1. SiO2(101) (α-cristobalite, single SiOH: 4.9 nm⁻²), N atom (in C12H30HfN3; bonded to 2 C and Hf; one of 3 alike) of the adsorbed product of the step O-H* + Hf(NEt2)4 → O-Hf(NEt2)3* + HNEt2, coverage 0.61 per nm²: HSE06 ΔSCF on r2SCAN+rVV10 geometries (remark: its lab check passed, but had no case like this; the product may have lower forms) N 1s BE (vs. E_vac of the adsorbate-free surface, one-point calibration to experiment) 402.80 eV